{"compound": "BeSe", "space_group": "P4/nmm", "system": "P substituting for Se, 1 in 16", "method": "LDA", "remark": "doubtful: it includes the strain energy of another functional's geometry", "ΔE_sub [eV]": 2.19}